* amorphous InGaZn₄O₇ with an amorphous HfO₂ overlayer, model's 4 O atoms bonded to three Hf and one Zn in the amorphous HfO2 in a stack: PBEsol on HSE06 geometries (remark: atoms' shifts narrowly missed their lab check; one small model of the interface; includes this model's interface dipole) mean initial-state O 1s binding-energy shift (relative to the mean line inside the amorphous InGaZn4O7) -0.69 eV, lowest initial-state O 1s binding-energy shift (relative to the mean line inside the amorphous InGaZn4O7) -0.79 eV, highest initial-state O 1s binding-energy shift (relative to the mean line inside the amorphous InGaZn4O7) -0.54 eV
* a-Al₂O₃ with a surface OH coverage of 7.2 per nm², bis(ethylbenzene)molybdenum adsorbed on a full inhibitor layer of ethanol (bound by EtOH + OH* → C2H5O* + H2O; 5.4 per nm²), 1.11 nm² periodic slab model: optB88-vdW//r2SCAN+rVV10 (remark: not checked against measurements; crowded by its periodic images; one patch of a glass that a learned potential made; the slab has a lower form) molecular adsorption energy (negative if bound) -0.99 eV
* dissociative (e,2e) reaction of gas-phase TaHF₄ leading to neutral TaHF₃ and the F⁺ ion: B2GP-PLYP-D3(BJ)//ωB97X-D3(BJ) (remark: not checked against measurements) thermochemical threshold energy at 0 K 23.45 eV
* Pt2Si (space group I4/mmm), interstitial Si: PBEsol + defect scattering theory (remark: not checked against measurements) residual resistivity in the dilute limit (averaged over directions) 6.12 μΩ cm per at.%
* MoF₆ on Si₀.₅Ge₀.₅(100)-(2×1):Cl, one Cl on every dimer atom, coverage 0.82 × 10¹⁴ cm⁻², molecular state: r2SCAN+rVV10 in VASP (remark: not checked against measurements; the gap nearly closes, so it's sensitive to the cell and method; one random arrangement of the alloy) adsorption energy (negative if bound) -0.30 eV
* the aqueous equilibrium [Ge(OH)(H2O)3]⁺ ⇌ [Ge(OH)2(H2O)] + H2O + H⁺: PBE0-D3(BJ)/SMD//B3LYP-D4 with no outer waters and a literature proton hydration energy (remark: the same calculation in ωB97M-V/SMD missed its lab check; the method's mean absolute error on like measurements is 4.1 log units) pKa at 25 °C -2.8
* thermal ALD of Ru on Ru(10-15) from Ru(tmm)(CO)3, then O2, doses: 10 Pa for 2 s then 100 Pa for 10 s, with 5 s purges, tmm: trimethylenemethane: a mean-field microkinetic model on r2SCAN+rVV10//rev-vdW-DF2 (worse than guessing on published processes) (remark: this model missed its lab check; every site acts as a step edge in the model; the precursor already loosens a ligand as it lands; the model has no sink for the precursor's carbon, so any that stays limits growth; saturation is unsure, as dense layers rebuild the surface; no growth of Ru, with solid RuO2 favoured; that may be false, as this functional puts deposition too far uphill) net Ru growth per cycle (100 °C) 0.00 atoms/nm²
* amorphous indium gallium zinc oxide with an atomic ratio of In:Ga:Zn = 2:1:3, In atom (bonded to 6 O at 2.14 to 2.32 Å), non-defective cell, melt-quench realization 1: HSE06 on r2SCAN geometries (remark: such values missed their lab check, which had only other elements; a learned potential made the glass) quadrupole coupling C_Q of ¹¹⁵In -167 MHz
* gaseous 1,3-C4F6, name: hexafluoro-1,3-butadiene: ωB97X-D3(BJ) zero-point energy 1.088 eV
* V_O defect in amorphous In-Ga-Zn oxide, In/Ga/Zn = 5/1/3, site-averaged: HSE06 (relaxed in HSE06) (remark: a learned potential made the glass; not checked against measurements) lowest single-hop barrier (charge +2, the vacancy moves) 0.66 eV
* excess Mo atom in non-crystalline TiO₂, charge: +6, configurational average over supercells: r²SCAN (remark: a learned potential made the glass) Bader charge of Mo (at the start of migration) 2.83 e, net spin moment (at the start of migration) 0 μB, distance from Mo to its nearest atom (at the start of migration) 1.71 Å, strain energy of the glass (at the start of migration) 12.71 eV
* PtAl₂ (space group Fm3̄m), N hopping between interstitial positions: PBEsol + harmonic transition-state theory on rescaled r2SCAN geometries and vibrations (remark: not checked against measurements; a lower, broken-up form of the interstitial isn't counted) log10 of the diffusivity in m²/s (100 °C) -12.7, log10 of the diffusivity in m²/s (400 °C) -9.9, log10 of the diffusivity in m²/s (800 °C) -8.6, activation energy of diffusion (Arrhenius slope at 400 °C) 0.47 eV, log10 of the diffusion prefactor D0 in m²/s (400 °C) -6.4
* first transition state in the aqueous cleavage of the Si-C bond of Si(CH2SiH3)(OH)2-CH2SiH3 (a cluster model of SiC or SiCO) by water (helped by H2PO4⁻), 3 further explicit waters, etchant at 1 mol/L, dissociative path; at this point: Si-C breaks and 2 H transfers: ωB97M-V/SMD//B3LYP-D4 Si-C Wiberg bond order (bond to the leaving group) 0.50, intrinsic atomic orbital charge on the central Si 1.77 e, intrinsic atomic orbital charge on the leaving C -1.10 e
* wurtzite Al₀.₆₇Sc₀.₃₃N with 16.7% B on the cation sublattice, 0 GPa, Al₂₄Sc₁₆B₈N₄₈ quasirandom supercell, single configuration, one polar domain: LDA (remark: not checked against measurements) elastic constant C11 291 GPa, elastic constant C12 159 GPa, elastic constant C13 134 GPa, elastic constant C33 187 GPa, elastic constant C44 97 GPa
* Pb₂ZrTiO₆ (space group R3m), Sn atom occupying a Ti lattice site (Sn(Ti)): r²SCAN Bader charge of the Sn atom (defect charge 0) 2.61 e
* bare W(110), reaction [C2H5O]* + HfCp2Me2 → Me* + [C2H5O]Hf(C5H5)2Me (HfCp2Me2 = bis(cyclopentadienyl)dimethylhafnium) at a full inhibitor layer of ethanol (bound by EtOH → C2H5O* + ½ H2; 6.7 per nm²), less one molecule per cell,, 1.48 nm² cell: r2SCAN+rVV10 (remark: not checked against measurements; the reference layer relaxed to a lower form; the separated products may be too high) reaction energy (from the separated reactants to the separated products) 0.04 eV
* the gas-phase ligand exchange ScCl3 + SiH3N(CH3)2 → Sc(N(CH3)2)Cl2 + SiH3Cl: PW6B95-D3(BJ)//ωB97X-D3(BJ) (remark: not checked against measurements) reaction enthalpy at 298 K 37.2 kJ/mol
* SiCl₃/Mo(111): optB88-vdW//rev-vdW-DF2 (remark: the same calculation in rev-vdW-DF2 missed its lab check; some starts fell apart, so it may be short-lived) formation energy (against HCl(g), SiH4(g) and H2(g)) -5.11 eV
* amorphous InGaZnO₄ with a low mass density of 4.75 g cm⁻³, O atom (neighbours Ga at 1.85 Å (which has 3 O), In at 2.05 Å (5 O), In at 2.14 Å (5 O); 5.68 Å from the defect) at an O vacancy holding one H (charge 0; as H on metal; the missing O was bonded to 1 Ga and 3 Zn; nearest metals Ga at 1.6 Å, Zn at 1.8 Å, Zn at 2.2 Å, Zn at 3.7 Å and Zn at 3.8 Å): LAK on r2SCAN geometries (remark: a learned potential made the glass; this form is never the stable one in HSE06) net s spin on the atom (in its PAW sphere) 0.007 electrons, net p spin on the atom (in its PAW sphere) 0.047 electrons
* Mo₃Al (space group Pm3̄n), O hopping between interstitial positions, at the highest-energy saddle point for 3D diffusion, O coordinated by 4 Mo and 1 Al: r²SCAN (remark: rough, from a coarse k-mesh) relaxation volume 10.9 Å³
* B4 GaN with 4.17% cation deficiency and 4.17% nitrogen deficiency in the form of charge-compensating vacancies, monodomain state, Ga₄₆N₄₆ cell at its equilibrium lattice parameters: GGA-PBEsol (remark: not checked against measurements) piezoelectric constant e33 0.52 C/m², piezoelectric constant e31 -0.72 C/m², piezoelectric constant e15 -0.28 C/m², piezoelectric constant e31,f of a clamped film -0.85 C/m²
* amorphous oxide of In and Ga in the atomic ratio 1:1, O atom (bonded to 2 In and 2 Ga at 1.90 to 2.39 Å), non-defective cell, melt-quench realization 2: HSE06 on r2SCAN geometries (remark: such values missed their lab check; a learned potential made the glass) quadrupole coupling C_Q of ¹⁷O 3.55 MHz
* bare Ru(0001) versus methylated amorphous SiO2 (a model of SiOCH), with 2.8 Si-CH3 and 1.4 OH per nm², initial uptake of tricarbonyl(trimethylenemethane)ruthenium after the inhibitor aniline (100 Pa; a layer with a one-molecule gap in each cell wherever it stays), precursor at 10 Pa: transition-state theory on r2SCAN+rVV10 (no better than guessing on published processes) (remark: this method missed its lab check on sticking probabilities; first steps on ideal surfaces, not a film's selectivity; one patch of a glass that a learned potential made; the slab may have a lower form; this approach missed its lab check on selectivity; uptake on Ru(0001) may be too high; uptake on SiOCH is rough) log10 of the uptake rate on Ru(0001) over that on SiOCH (150 °C) 11.0
* H:Si(001)-2×1, band of the wag of SiH2 bonded to two Si (2 modes per cell) at the reacting site before the step H* + H* → H2(g) (with one atom from each of two neighbouring top atoms that aren't dimerised (SiH-H and SiH-H); each site atom also has an outer H), slab model with a cell area of 2.4 nm²: r2SCAN+rVV10 harmonic wavenumber of the band's lowest mode 649 cm-1, harmonic wavenumber of the band's highest mode 662 cm-1